DFT results

With r²SCAN, we obtain for NaFe12As6 [P-31m] a largest atomic moment of 2.67 μB, a magnetisation of 1.25 T, a size of the spin polarisation at Fermi level of 15 % and a lead of parallel spins over the best other order of 28 meV per magnetic atom. Calculations on the (102) surface of MnFeCo2 [P4/mmm] with r²SCAN yield a surface energy of 2.53 J/m2. Calculations on Sr2Th3Ge3C [P6_3/mcm] with r²SCAN yield a bulk modulus of 67 GPa. Calculations on K5Sc6Zr12O12N12 [C2/m] with r²SCAN yield a calculated band gap of 0.00 eV. Calculations on the (001) surface of TaTe2I2 [C2/m] with r2SCAN+rVV10 yield an ionization energy of 4.84 eV. With r²SCAN, we obtain for Pd4Pt4Ga [I4/mmm] a bulk modulus of 218 GPa. With r²SCAN, we obtain for Er4Mg3Si2 [P2/m] a density of 6.12 g/cm³, an energy above competing phases of 131 meV/atom and a states at Fermi level of 0.56 per eV per atom. Calculations on the Cs6Ga13Ge13As8 (311) surface [F-43m] with r²SCAN yield a surface energy of 0.53 J/m2. With r²SCAN, we obtain for Si-wadeite (potassium tetrasilicate) a shear modulus of 65 GPa and a Young's modulus of 160 GPa. Measurements on K2Si4O9 (amorphous) find a shear modulus of 19.35 GPa and a Young's modulus of 48 GPa. With r2SCAN+U, we obtain for interstitial oxygen (O_i) in BaMgNi3O8 [R-3m] a binding energy of one added O atom of -0.57 eV, a volume that one added O atom takes up of 6.2 Å³, a change of the cell's net moment with one O atom added of 0.00 μB and a size of the change of volume on adding one O atom of 6.2 Å³. Calculations on Cd2ZnPSCl [Cc] with HSE yield a calculated band gap of 2.08 eV. With r²SCAN, we obtain for Cu3RuO6 [R-3] a formation energy of -0.76 eV/atom.